amorphous gallium-zinc oxide (5:1 Ga:Zn), O atom (bonded to 3 Ga; 3.11 Å from the defect) at an O vacancy (charge 0; the missing O was bonded to 3 Ga; nearest metals Ga at 1.5 Å, Ga at 1.6 Å, Ga at 2.2 Å, Ga at 3.1 Å and Zn at 3.5 Å) by r2SCAN meta-GGA (remark: not checked against measurements; a learned potential made the glass; with the core hole its sign may differ) -> initial-state chemical shift of the O 1s binding energy from its mean in the defect-free film 0.12 eV, ΔE_B(O 1s, initial state) with respect to the same site in the defect-free cell 0.20 eV
HfSiO4 in I41/amd, Ti on Hf's site next to a vacancy of O, charge +1, spin 1/2, about Cs symmetry, nucleus: O with 1 Si at 1.62 Å, 1 Ti at 2.07 Å and 1 Hf at 2.29 Å, 2.07 Å from the atom with the most spin, mean of 2 alike by HSE06 hybrid DFT -> ¹⁷O A_iso 5.18 MHz, anisotropic part b of the ¹⁷O hyperfine interaction (A∥ = a_iso + 2b) -0.61 MHz, site spin magnetisation (Voronoi-cell integration) 0.003 electrons, s contribution to the site's PAW-sphere spin magnetisation -0.001 electrons, p contribution to the site's PAW-sphere spin magnetisation -0.004 electrons
beta-N₄Si₃, Nb_Si defect, charge -1, spin 1, about Cs symmetry, nucleus: N with 2 Si at 1.66 to 1.67 Å and 1 Nb at 2.02 Å, 2.02 Å from the atom with the most spin, mean of 2 alike by HSE06 hybrid DFT -> p contribution to the site's PAW-sphere spin magnetisation 0.016 electrons
Si-on-Ga substitutional defect near the amorphous Al₂O₃/amorphous InGaZnO₄ heterointerface, 5-coordinated site (all O) in amorphous InGaZnO₄, 0.3 Å away from interface 2 by r2SCAN meta-GGA (remark: one site in one model; the glass itself may hold the carrier; involves a charge at which the stack's own anions bond to each other; not converged with the cell's size; an unsure charge correction; the same calculation in HSE06 missed its lab check) -> (+3/+1) charge transition level above the VBM of amorphous InGaZnO₄ 0.19 eV
SiHCl₃* dissociation to SiCl₃* + H* over Si-precovered, Si-terminated tetragonal WSi₂(112) (14.5 adatoms/nm²), 1.24 nm² surface supercell by harmonic transition-state theory on RPBE//rev-vdW-DF2 (remark: an adsorbed state may be short-lived; the search may have missed a lower arrangement of the layer; the reactant is unbound in this method, so this means little) -> log10(k_f/s⁻¹) at 200 °C 6.0, log10(k_f/s⁻¹) at 300 °C 7.1, log10(k_f/s⁻¹) at 400 °C 7.8
α-As₂Te₃, Li_As defect, 4i lattice site, nearest-neighbour shell of 3 Te atoms, mean separation 2.67 Å by r2SCAN+rVV10 -> r_min(Li–Te), charge state q = 0 2.87 Å, Li off-site displacement, q = 0 0.67 Å, r_min(Li–Te), charge state q = -2 2.69 Å, Li off-site displacement, q = -2 0.31 Å
thermal ALD of Ni on Ni(111) from Ni(iPr-dad)2, then H₂, doses: 10 Pa for 2 s then 100 Pa for 10 s, with 5 s purges, iPr-dad: 1,4-diisopropyl-1,4-diazabutadiene by a mean-field microkinetic model on optB88-vdW//rev-vdW-DF2 (worse than guessing on published processes) (remark: this model missed its lab check; the model has no sink for the precursor's carbon, so any that stays limits growth; self-limited growth) -> net Ni growth per cycle at 300 °C 1.1 atoms/nm², net Ni growth per cycle at 400 °C 1.2 atoms/nm²
ferroelectric orthorhombic HfO₂, Ti_Hf defect, charge +1, spin 1/2, about C1 symmetry, nucleus: O with 3 Hf at 2.05 to 2.16 Å, 2.73 Å from the atom with the most spin by HSE06 hybrid DFT (remark: a lower, rearranged state exists; the electron may be partly the host's own) -> ¹⁷O principal hyperfine coupling constant (smallest in magnitude) 0.49 MHz, principal component of A(¹⁷O) with the second-largest magnitude 0.71 MHz, oxygen-17 hyperfine interaction tensor eigenvalue farthest from zero -17.7 MHz, core-polarization contribution to the ¹⁷O isotropic hyperfine coupling constant 5.04 MHz
wurtzite GaN, P_N-Ca_Ga associate, total spin moment of 0 μB in the +1 charge state and 1 μB in the 0 charge state, with a metastable structure in the 0 charge state by HSE06 hybrid DFT (remark: a lower electronic state was found; the carrier changes its orbital on the way; one vibration describes it poorly; from an extrapolated curve; such barriers missed their lab check, and real ones can be far lower) -> classical barrier for electron capture at charge state +1 (configuration-coordinate diagram) 0.04 eV
amorphous gallium-zinc oxide (1:1 Ga:Zn), O atom (bonded to 1 Ga and 2 Zn; 2.82 Å from the defect) at an O vacancy holding one H (charge -1; as H on metal; the missing O was bonded to 2 Ga and 2 Zn; nearest metals Ga at 1.7 Å, Zn at 2.1 Å, Ga at 2.3 Å, Zn at 2.4 Å and Zn at 2.8 Å) by r2SCAN meta-GGA (remark: such values missed their lab check; a learned potential made the glass; it may ionize in a larger cell; metals trap two of the electrons) -> ¹⁷O NMR quadrupolar coupling parameter C_Q 5.50 MHz, electric field gradient asymmetry parameter 0.70
single Zr adatom at an A step (with a square microfacet) of Re(0001) by RPBE (remark: the same calculation in r2SCAN+rVV10 missed its lab check on metal adatoms) -> adsorption energy at the step foot, relative to the free atom (negative = bound) -6.883 eV
amorphous gallium-zinc oxide (1:2 Ga:Zn), Ga atom (bonded to 4 O; 3.73 Å from the defect) at an O vacancy holding one H (charge +1; as H on metal; the missing O was bonded to 1 Ga and 2 Zn; nearest metals Ga at 1.8 Å, Zn at 1.9 Å, Zn at 2.6 Å, Zn at 3.4 Å and Ga at 3.4 Å) by HSE06 on r2SCAN geometries (remark: such values missed their lab check; a learned potential made the glass; the sign means little, as η is near 1) -> ⁷¹Ga quadrupolar coupling constant C_Q -10.8 MHz
reaction Ni(EtCp)2* → Ni(cyclo[C(CHCH3)CHCHCHCH])(EtCp)* + H* on Ni/Si-terminated NiSi(111) precovered with 2.6 Si per nm², 1.54 nm² surface supercell by RPBE//rev-vdW-DF2 -> activation energy (E_a) relative to the adsorbed reactant state 0.88 eV, transition-state energy referenced to the vapor-phase reactant 0.54 eV
a-In–Ga–Zn–O with cation ratio In:Ga:Zn = 2:1:3, O atom (neighbours Zn at 1.88 Å (which has 4 O), Zn at 1.91 Å (4 O), Zn at 1.93 Å (4 O); 2.98 Å from the defect) at an O vacancy (charge 0; the missing O was bonded to 2 In, 1 Ga and 1 Zn; nearest metals In at 2.3 Å, In at 2.4 Å, Zn at 2.5 Å, Ga at 3.0 Å and Zn at 3.2 Å), broadening of 1 eV, energy axis shifted so the ZnO peak matches experiment by r2SCAN with half a core hole (remark: such values missed their lab check; a learned potential made the glass) -> O K-edge absorption onset at a cross section of 0.25 Mb 531.51 eV, O K-edge XAS intensity-weighted average energy (IWAE, 528–548 eV) 538.72 eV, O K-edge XAS peak position (1st of 2 peaks) 535.4 eV, O K-edge photoabsorption peak location (no. 2 of 2) 542.6 eV
Si atom occupying an Ni site in amorphous Ni₆₀Nb₄₀, mean of the per-site values by r2SCAN meta-GGA (remark: not checked against measurements; a learned potential made the glass; only 2 sites gave a value; sites were chosen for an easy hop of the host's atom) -> impurity–vacancy binding energy with a neighboring V_Ni (positive values mean attraction) 0.03 eV, activation barrier for a jump into an adjacent vacant Ni site 0.24 eV
COOH on Ru(0001) with 1.3 DMBD nm⁻² preadsorbed, 1.59 nm² cell, dmbd: 2,3-dimethylbutadiene by rev-vdW-DF2 -> minimum bond length from adsorbed-species oxygen to surface ruthenium 2.18 Å, minimum bond length from adsorbed-species carbon to surface ruthenium 2.02 Å, largest O-C bond length inside the adsorbate 1.35 Å, adsorbate O–H bond length 0.98 Å
the gas-phase silylation Ir(hfac)(CO)2 + Si2H6 → Ir(SiH3)(CO)2 + SiH3OC(CF3)(CHC(CF3)(O)), hfac: hexafluoroacetylacetonate by PBE0-D3(BJ)//ωB97X-D3(BJ) (remark: not checked against measurements) -> relative enthalpy ΔH of the singlet TS in step 2 of 2 at 298 K (separated reactants as zero) 61.8 kJ/mol
surface reaction CH₂C(C)CH* → CH₂CC* + CH* over Al-terminated D0_23-ZrAl₃(110) by RPBE//rev-vdW-DF2 (remark: not checked against measurements) -> ΔE_r (each adsorbed species calculated separately) 0.54 eV
a-In–Ga–Zn–O with cation ratio In:Ga:Zn = 2:3:1, In atom (neighbours O at 2.08, 2.10, 2.10, 2.20, 2.25 and 2.26 Å; nearest metal Ga at 2.99 Å; 6.74 Å from the defect) at an O vacancy holding one H (charge 0; as H on metal; the missing O was bonded to 1 In, 2 Ga and 1 Zn; nearest metals Ga at 1.8 Å, Ga at 2.2 Å, In at 2.4 Å, Zn at 2.9 Å and Ga at 3.6 Å) by HSE06 on r2SCAN geometries (remark: not checked against measurements; a learned potential made the glass; it may ionize in a larger cell; this method's Ga and In couplings were 30 to 70% too small in two measured radicals; the isotropic part lacks core polarization; this form is never the stable one in HSE06) -> isotropic hyperfine constant A_iso of ¹¹⁵In 161 MHz, ¹¹⁵In HFCC (smallest-magnitude principal component) 159 MHz, ¹¹⁵In hyperfine coupling tensor principal component (intermediate in magnitude) 159 MHz, strongest principal hyperfine coupling to the indium-115 nucleus 166 MHz
cristobalite-like GeSe2 in I-42d, Co on Ge's site by HSE06 hybrid DFT (remark: this method missed its lab check on levels) -> luminescence band width at 300 K for capture of an electron by the defect with charge -1 0.28 eV
Rh in Fm-3m, cleavage along a (111) plane doped with Fe at Rh sites, 1 Fe per 4 primitive in-plane unit cells (planar density 4.0 × 10¹⁴ cm⁻²), electrically neutral cell, fracture plane between layers initially 2.19 Å apart by RPBE on rescaled r2SCAN geometries (remark: not checked against measurements) -> relaxed work of separation W_sep (both surfaces combined) 3.68 J/m^2
Si/Ti-terminated C54-TiSi₂(131) with one Ti atom at 0.6 Å depth replaced by In, unit cell with a < b < c, In leaves the site during geometry optimization by rev-vdW-DF2 -> In z-coordinate relative to the top atoms of the clean slab (positive towards vacuum) -0.03 Å, In offset from the lattice site 1.19 Å, distance from the indium atom to its nearest silicon neighbor 2.72 Å, distance from the indium atom to its nearest titanium neighbor 3.27 Å, Bader net atomic charge Q(In) 0.33 e, maximum relaxation distance of any host atom 1.19 Å
amorphous GeO₂ network, reaction Ge-O + CH3OH → Ge-OCH3 + H-O of one molecule with one Ge-O bond, for one representative 1.76 Å Ge–O bond, attacked Ge coordinated by 4 O, leaving O by 2 Ge, Ge–O–Ge angle 116° by PBE0-D3(BJ) on r2SCAN+rVV10 geometries (remark: not checked against measurements; a learned potential made the glass) -> insertion energy of the intact molecule from the gas phase to a site beside the bond in the empty glass 0.16 eV
monoclinic Ga₂O₃, Co_Ga defect, Ga site with 6 O ligands, mean bond length 2.00 Å, net spin moment 1 μB when the charge is +1 and 0 μB when it is 0 by HISS (remark: the spin is unsure; the host also self-traps holes; such values missed their lab check) -> vertical PL energy, valence band hole captured by the defect at q = 0 0.40 eV, optical ionization energy (vertical) for hole detrapping from charge +1 1.91 eV
Si₂V in P6₂22, Cᵢ diffusion, highest-energy TS for 3D migration, C coordination: 2 Si + 2 V by r2SCAN meta-GGA -> lower vibrational energy ħω of C perpendicular to the migration path (host atoms fixed) 72 meV, higher vibrational energy ħω of C perpendicular to the migration path (host atoms fixed) 89 meV
Si₂Zr in Cmcm, interstitial vanadium diffusion, unit cell chosen so that c < a < b by optB86b-vdW on r2SCAN geometries (remark: not checked against measurements) -> migration energy in the (010) plane 3.04 eV, upper bound on the barrier to 3D long-range migration, E_m 5.49 eV, highest saddle-point energy along the V diffusion path relative to bulk V 3.97 eV
unsupported (0001) film of hexagonal (P-3m1) La₂O₃, 6 cation layers thick, p(2×2), bare surfaces, 1 Al_La per 53 Å² cell in the first subsurface cation layer, hkl on a = 3.9, b = 3.9, c = 6.1 Å by one-shot HSE06 on r2SCAN+rVV10 orbitals and geometries (remark: not checked against measurements; the k-mesh can miss a band edge) -> ionisation potential of the dopant-side surface 6.43 eV, ionisation energy of the far face 5.82 eV, dopant-side electron affinity 1.55 eV, electron affinity χ on the far side of the film 0.93 eV, computed electronic band gap (counting any surface states) 4.89 eV
SiH₂I–I bond-breaking step SiH₂I₂* → SiH₂I* + I* on Si-terminated CoSi₂(111) with 1.3 iPr-amd nm⁻² preadsorbed, 1.49 nm² cell, iPr-amd: N,N'-diisopropylacetamidinate by optB88-vdW//rev-vdW-DF2 (remark: the same calculation in rev-vdW-DF2 missed its lab check on clean surfaces' barriers) -> activation energy (E_a) relative to the adsorbed reactant state 0.48 eV, E_a of the reverse step, with the products adsorbed apart as the reference 1.63 eV, transition-state energy referenced to the vapor-phase reactant -0.22 eV
slab of Ge(110) whose top-layer atoms are each capped with one F, etch step (*Ge)(*GeF)GeF2 + H2O(g) → (*Ge)GeF2(OH) + *GeHF (H2O breaking the Ge-Ge chain bond; once the site has reacted with 1 F2), 1.36 nm² supercell by r2SCAN+rVV10 -> vibrational zero-point correction to ΔE‡ with respect to the pre-reaction adsorption complex -0.15 eV, zero-point energy correction to the TS energy with respect to the isolated reactants -0.04 eV, ZPE(adsorbed reactant state) − ZPE(separated reactants) 0.12 eV, zero-point energy difference, product minus isolated reactants 0.03 eV
reaction H2* + I* → HI* + H* on Al/Cu-terminated η2-CuAl(001) (axes b < c < a) by harmonic transition-state theory on optB88-vdW//rev-vdW-DF2 (remark: the same calculation in rev-vdW-DF2 missed its lab check on barriers) -> log10 of the forward rate constant in s⁻¹ at 200 °C, per site at unit coverages -3.8, log10 of the forward rate constant in s⁻¹ at 300 °C, per site at unit coverages -1.3, log10 of the forward rate constant in s⁻¹ at 400 °C, per site at unit coverages 0.5, log10 of the site-normalized backward rate constant in s⁻¹ at unit coverages, 300 °C 12.6
S₂W, struck W lattice atom, 2H polytype, 6 S bonds, 150-atom cell, 0 K, lattice relaxed with r2SCAN+rVV10, recoil direction [-1 0.52 0.48 0.11], 36° from a bond, straight path passing 0.9 Å from the W atom 3.0 Å ahead, single trajectory, initial kinetic energy 35.7 eV by r2SCAN molecular dynamics -> potential energy increase ΔU with respect to the ideal lattice after 1056.52 fs 16.70 eV
Sn atom occupying an Zr site in amorphous Cu₅₀Zr₅₀, mean of the per-site values by PBEsol on r2SCAN geometries (remark: not checked against measurements; a learned potential made the glass; only 1 site gave a value) -> energy of substitution with Sn and Zr chemical potentials taken from the bulk elements -0.58 eV